Computed values

## InGaZnO$_4$ (amorphous, low density, 4.75 g/cm³), O atom (bonded to 2 Ga and 1 Zn; 2.72 Å from the defect) at interstitial H (charge -1; as H on metal; nearest metals Ga at 1.6 Å, Ga at 3.3 Å, Zn at 3.5 Å, Zn at 3.5 Å and Ga at 3.6 Å)
r²SCAN results
remark: such values missed their lab check; a learned potential made the glass; usually not the lowest form at this charge; includes a lasting rearrangement of the glass
oxygen-17 quadrupolar coupling C_Q: 5.59 MHz
EFG tensor asymmetry: 0.40